Simulation summary

crystal, symmetry, theory, remark, result
V8Rh, I4/mmm, DFT-r2SCAN, -, volume-specific absorption cross-section σ_abs/V of a small sphere in H₂O (400–700 nm) 10 μm²/μm³; volume-specific absorption cross-section σ_abs/V of a small sphere in H₂O (700–1350 nm) 3.8 μm²/μm³
YMoRu, Imma, DFT-r2SCAN, -, formation enthalpy -0.15 eV atom⁻¹
Y2GaGe, Amm2, DFT-r2SCAN, -, partial DOS of Y 4d states at EF per eV and Y atom 0.51; partial DOS of Ga 4s states at EF per eV and Ga atom 0.009; partial DOS of Ga 4p states at EF per eV and Ga atom 0.19; partial DOS of Ge 4s states at EF per eV and Ge atom 0.004; partial DOS of Ge 4p states at EF per eV and Ge atom 0.10
K3PmAc2S6, C2/m, r2SCAN+rVV10, -, average volume per atom 29.5 Å^3/atom
Hf2NbGa2, P4/mbm, DFT-r2SCAN, "metallic, and in good metals electrons carry most of the heat", K/μ 1.50; longitudinal elastic wave velocity (vl) 4.90 km/s; shear-wave speed cs 2.91 km/s; vm 3.22 km/s; ΘD 364 K; lower limit of lattice thermal conductivity 0.86 W/mK
Li3ScBr4Cl2, C2, DFT-r2SCAN, -, average Li Bader charge 0.92 e; average Sc Bader charge 1.96 e; average Br Bader charge -0.77 e; average Cl Bader charge -0.82 e
MgSc2HfN4, P2/m, DFT-r2SCAN, -, energy above the hull (EAH) 28 meV/atom; cohesive energy Ec 6.31 eV atom⁻¹; mass density 6.44 g/cm3; SOC-corrected formation energy -1.902 eV atom⁻¹
WMo11, Immm, DFT-r2SCAN, -, "ε″ (interband, 0.5 eV) 18; ε″ (interband, 0.75 eV) 20; ε″ (interband, 1 eV) 21; ε″ (interband, 1.25 eV) 19; ε″ (interband, 1.5 eV) 21; ε″ (interband, 2 eV) 30"